Simulation summary

compound, space group, system, functional, remark, result
CaSc2Cu9, C2/m, "neutral scandium-on-copper antisite (Sc_Cu) (site 3 of 3), 36-atom supercell, elemental reference states", OFR2, doubtful: it includes the strain energy of another functional's geometry, formation energy 0.47 eV
ordered Ba2Si0.5Ge0.5 (11-20), R-3m, 13.9 Å thick film, HISS+SOC, -, ionization potential 2.51 eV
ordered BaAu2Si0.5Ge0.5S2Se2, P2, -, HSE06, -, energy of mixing from BaAu2GeS2Se2 and BaAu2SiS2Se2 in the P21212 structure 0.371 meV/atom
YB6, Pm-3m, "Cl substituting for B, 1 in 24", PBEsol, -, density of states within about 0.4 eV of the Fermi level 0.141 states/eV per atom
Ag2CrO2, -, "(10-10) film, about 10 Å thick, with Au for the outermost Ag", PBEsol, -, density of states within about 0.2 eV of the Fermi level 0.302 states/eV per atom; spin polarisation near the Fermi level 75.20 %; largest spin moment on one atom 2.354 μB
MgPdAuZn, -, "(110) film, about 13 Å thick, with Pt for the outermost Au", HSE06, -, density of states within about 0.2 eV of the Fermi level 0.297 states/eV per atom
ordered Ta0.25Nb0.75Mo, Pmmm, "neutral molybdenum vacancy (V_Mo) (next to 4 Nb and 4 Ta), 32-site supercell", r2SCAN, -, density of states within about 0.4 eV of the Fermi level 0.768 states/eV per atom
TaGe (0 0 1), P213, 12.7 Å thick film, MS-B86bl, doubtful: it includes the strain energy of another functional's geometry, surface energy 2.03 J/m2
FeRhPd (1 0 0), P4/nmm, 6.7 Å thick film, HSE06, doubtful, work function 4.07 eV
Mg3ZrIr4, P4/mmm, "neutral magnesium-on-iridium antisite (Mg_Ir), 32-site supercell", r2SCAN, -, largest shift of a host atom 0.101 Å
La5FeAg2 (0 1 0), Pbam, 6.1 Å thick film, HISS+SOC, doubtful, density of states within about 0.2 eV of the Fermi level 0.833 states/eV per atom
MgGa2Te4 (1 0 1), I-42m, 16.1 Å thick film, MACE-MPA-0 (machine-learned potential), -, surface energy 0.23 J/m2
FePt5Zn4, P4/mmm, "(101) surface, 11.1 Å film", BEEF-vdW, doubtful: it includes the strain energy of another functional's geometry, surface energy 1.70 J/m2
ordered Sc0.375In0.125Al0.5N, Pm, "neutral nitrogen vacancy (V_N) (site 2 of 8), 48-site supercell", DD-RSH-CAM, -, calculated widest gap near the Fermi level 1.441 eV; calculated gap between filled and empty levels 1.421 eV; net spin moment of the cell 1 μB; largest spin moment on one atom 0.092 μB
Ca4FePtO8, Cmmm, -, r2SCAN, -, density 5.150 g/cm³; mean distance to the nearest neighbour 2.013 Å; lattice constant a 5.425 Å; lattice constant b 11.80 Å; lattice constant c 5.430 Å; mean distance from Ca to its 9 nearest neighbours 2.599 Å
ordered Ta0.5Nb0.5Mo (1 1 0), P4/mmm, 6.8 Å thick film, r2SCAN, -, work function 4.66 eV
rocksaline MgMoN2, -, "chromium dopant on a magnesium site (Cr_Mg), 1 out of 8", AM05, doubtful: it includes the strain energy of another functional's geometry, substitution energy 2.58 eV
La3Cu2Zn (1 1 0), P4/mmm, 10.3 Å thick film, PBEsol, -, calculated band gap 0.00 eV
Mo2AsS2, P21/m, -, r2SCAN, -, density of states within about 0.2 eV of the Fermi level 0.321 states/eV per atom
ordered Cd0.5Zn0.5Se0.75Te0.25, Pm, -, r2SCAN, -, calculated widest gap near the Fermi level 0.884 eV; calculated gap between filled and empty levels 0.884 eV
ordered GeHf0.5Ti0.5O3, R3m, "neutral oxygen vacancy (V_O) (site 1 of 2), 40-atom supercell, elemental reference states", r2SCAN, -, formation energy 5.40 eV
ScBi2S4Br, C2/m, -, HSE06, -, lattice constant a 12.70 Å; lattice constant b 3.830 Å; lattice constant c 9.655 Å
CaMgAuIn, -, "film, in (110) orientation,, approximately 12 Å thick, indexed in the unit cell of the ordered structure", PBEsol, -, lattice constant a 5.697 Å; lattice constant b 7.924 Å; mean distance to the nearest neighbour 2.788 Å; height between the outermost atoms 11.07 Å
B11 TiAu, -, -, r²SCAN+rVV10, -, density of states within about 0.4 eV of the Fermi level 0.522 states/eV per atom